- tetragonal BaBiS2F (space group P4/nmm), (100)-oriented surface, d_slab = 6.3 Å: DFT-LDA (remark: doubtful: it includes the strain energy of another functional's geometry) surface energy 0.7 J/m²
- hexagonal RbScTe2 (space group P6_3/mmc), (11-20)-oriented surface, d_slab = 8.5 Å: HSE surface energy 0.3 J/m²